First-principles data

Within BEEF-vdW, ordered InAs$_{0.5}$P$_{0.5}$ in P4/mmm, no. 123 is found to have a density of states N(E) averaged over approximately E$_{F}$ ± 0.2 eV of 0.639 states/eV per atom.
Within DFT-r2SCAN, Ni4AgAl5 in P4/mmm (remark: doubtful) is found to have a density of states N(E) averaged over approximately E$_{F}$ ± 0.2 eV of 0.355 states/eV per atom.
Within r2SCAN+rVV10, Al$_{3}$CuNiPdZr$_{3}$ in P-6, no. 174 (biaxially strained by +1.5% in the (11-20) plane, cell otherwise fixed) is found to have a density of states N(E) averaged over approximately E$_{F}$ ± 0.2 eV of 0.556 states/eV per atom, an E$_{strain}$ of 7.378 meV/atom and a mean in-plane normal stress in the tension-positive convention of 4.508 GPa.
Within DFT-r2SCAN, SnRuPtMn in F-43m, no. 216 (under 4 GPa pressure) is found to have a density of states N(E) averaged over approximately E$_{F}$ ± 0.2 eV of 0.269 states/eV per atom, a mean carrier speed at the Fermi energy of 6.175 10⁵ m/s, a spin polarization around the Fermi energy of 89.79 % and a highest spin magnetic moment among all atomic sites of 3.923 Bohr magnetons.
NbSrPS$_{2}$ in P4/mmm, no. 123 was studied in DFT-PBEsol, where its density of states N(E) averaged over approximately E$_{F}$ ± 0.2 eV equals 0.340 states/eV per atom.
TiPdSi2 in Pmmm was studied in DFT-PBEsol, where its density of states N(E) averaged over approximately E$_{F}$ ± 0.2 eV equals 0.469 states/eV per atom, its mean carrier speed at the Fermi energy equals 4.382 10⁵ m/s, its Hill shear modulus equals 24.24 GPa, its isotropic Young's modulus in the Voigt–Reuss–Hill (VRH) scheme equals 69.35 GPa, its Poisson's ratio ν$_{H}$ in the Hill approximation equals 0.430 and its longitudinal wave velocity of the polycrystalline aggregate equals 5.600 km/s.
Within r2SCAN-L, A15 PtCr$_{3}$ is found to have a density of states N(E) averaged over approximately E$_{F}$ ± 0.2 eV of 1.499 states/eV per atom.
Zr3Rh2Cu in P4/mmm was studied in MS0, where its density of states N(E) averaged over approximately E$_{F}$ ± 0.2 eV equals 0.742 states/eV per atom.
Nb3FeCu in Fmmm (-2.25% biaxial strain in the (001) plane) was studied in DFT-PBEsol, where its density of states N(E) averaged over approximately E$_{F}$ ± 0.2 eV equals 1.063 states/eV per atom, its E$_{strain}$ equals 7.380 meV/atom and its mean in-plane normal stress in the tension-positive convention equals -3.683 GPa.
B2 NiTi in Pm-3m (at 16 GPa) was studied in DFT-PBEsol, where its density of states N(E) averaged over approximately E$_{F}$ ± 0.2 eV equals 1.272 states/eV per atom and its mean carrier speed at the Fermi energy equals 3.718 10⁵ m/s.
Within DFT-r2SCAN, Al$_{2}$Sr$_{3}$Ge$_{2}$ in Immm, no. 71 (-0.75% (100) biaxial strain) is found to have a density of states N(E) averaged over approximately E$_{F}$ ± 0.2 eV of 0.260 states/eV per atom, an E$_{strain}$ of 1.171 meV/atom and a mean in-plane normal stress in the tension-positive convention of -0.791 GPa.
Within OFR2, rutile VO2 in P42/mnm (+2.4% uniaxial strain along [110]) is found to have a density of states N(E) averaged over approximately E$_{F}$ ± 0.2 eV of 0.488 states/eV per atom, a spin polarization around the Fermi energy of 99.78 % and a highest spin magnetic moment among all atomic sites of 1.111 Bohr magnetons.
ZnCo$_{2}$Fe in Fm-3m, no. 225 was studied in r2SCAN+SOC, where its density of states N(E) averaged over approximately E$_{F}$ ± 0.2 eV equals 0.844 states/eV per atom, its highest spin magnetic moment among all atomic sites equals 2.841 Bohr magnetons and its largest orbital moment magnitude on any atom equals 0.070 Bohr magnetons.
Within optB88-vdW, Ti$_{5}$Se$_{3}$S in Cm, no. 8 is found to have a density of states N(E) averaged over approximately E$_{F}$ ± 0.2 eV of 0.776 states/eV per atom.
MoTaCN in P3m1, no. 156 was studied in DFT-HSE06, where its density of states N(E) averaged over approximately E$_{F}$ ± 0.2 eV equals 0.202 states/eV per atom.
Within DFT-r2SCAN, FeCr$_{3}$ in Pm-3n, no. 223 (remark: doubtful) is found to have a density of states N(E) averaged over approximately E$_{F}$ ± 0.2 eV of 1.504 states/eV per atom, a Hill shear modulus of 135.6 GPa, an isotropic Young's modulus in the Voigt–Reuss–Hill (VRH) scheme of 351.4 GPa, a second-order elastic constant C$_{11}$ of 520.6 GPa, a second-order elastic constant C$_{12}$ of 169.3 GPa and a second-order elastic constant C$_{44}$ of 114.0 GPa.